Computed values

| Crystal | Space group | Theory | Result |
|---|---|---|---|
| Cd<sub>4</sub>SSe<sub>2</sub>Te | P-4m2, No. 115 | GAM | frequency of the lowest Γ-point optical mode (negative values denote imaginary frequencies) 36.66 cm^-1 |
| CuHf2Sb3 | P-4m2 | WC | electronic DOS in a window of about ±0.2 eV centered on the Fermi energy 0.552 states/eV per atom |
| GaAl4P5 | I-4 | DFT-r2SCAN | volume per atom 20.4 Å³/atom |
| SnAu<sub>4</sub> | I-42m, No. 121 | PET-OMat-S (machine-learned potential) | maximum zone-centre phonon frequency ω<sub>max</sub> of the modelled cell 162.0 cm^-1 |
| BeMgCd<sub>2</sub>S<sub>2</sub>Se<sub>2</sub> | Pm, No. 6 | r²SCAN+D3(BJ) | mean electronic dielectric constant ε<sub>∞</sub> 5.205; static refractive index n(0) averaged over directions 2.281 |
| AlGa<sub>2</sub>B<sub>3</sub>N<sub>2</sub>Sb<sub>4</sub> | Cm, No. 8 | DFT-HSE06 | calculated band-gap energy 0.00 eV |
| PbSn<sub>3</sub>Cs<sub>4</sub>Sb<sub>4</sub> | P3m1, No. 156 | PET-MAD-S 1.6 (machine-learned potential) | elastic Debye temperature θ<sub>D</sub> 136.2 K |
| Ti4Pd | I4/mmm | DFT-r2SCAN | ΔE<sub>f</sub> -0.24 eV/atom |